| crystal | symmetry | case | method | remark | average volume per atom [Å³/atom] |
|---|---|---|---|---|---|
| NbPt2SSe5 | P3m1, trigonal | external pressure of 1 GPa | rev-vdW-DF2 | - | 20.6 |
| Li2PtH6 | Fm-3m, cubic | +1% uniaxial deformation along [110] | DFT-PBEsol | - | 8.0 |
| BaSrCd2 | R3m | - | HSEsol | - | 41.3 |
| Ti2WMoCo8 | P3m1 | at 6 GPa | DFT-PBEsol | - | 11.4 |
| LaPtIn4Ga2 | P4/mmm, tetragonal | under biaxial strain of -1.5% in the (001) plane | DFT-PBEsol | - | 22.0 |
| Ba2MnSeO6 | P4/mmm | - | MACE-MPA-0 (machine-learned potential) | not the ground state | 13.7 |
| TaNb | P4/nmm, tetragonal | - | DFT-r2SCAN | - | 18.0 |
| BaIr2Ga5 | Immm | - | DFT-HSE06 | - | 20.7 |
| Ca2IrZnC | P4/mmm, tetragonal | external pressure of 5 GPa | DFT-PBEsol | - | 18.2 |
| TaVTi2Se8 | P-1, triclinic | - | r²SCAN+rVV10 | - | 22.0 |
| Ga2BN3 | Imm2, orthorhombic | external pressure of 5 GPa | GAM | - | 9.5 |
| CrCo5 | Cmmm | - | DFT-PBEsol | doubtful | 10.3 |